{"compound": "bare Ta(110)", "system": "C atom (in C10H8Mg; bonded to H and 2 C, and to 3 Ta of the surface) of reacted MgCp2 (split into C10H8Mg (on Ta) and 2 × H (on Ta)), coverage 0.81 per nm²", "method": "r2SCAN ΔSCF on r2SCAN+rVV10 geometries", "remark": "not checked against measurements; other products may be lower", "core-level C 1s binding-energy shift (relative to C bonded to H, 2 C and Mg in gaseous MgCp2, after adding the adsorbate-free surface's work function) [eV]": -0.47, "initial-state part of the C 1s shift (relative to C bonded to H, 2 C and Mg in gaseous MgCp2, after adding the adsorbate-free surface's work function) [eV]": 2.36, "final-state (screening) part of the C 1s shift (relative to C bonded to H, 2 C and Mg in gaseous MgCp2, after adding the adsorbate-free surface's work function) [eV]": -2.83}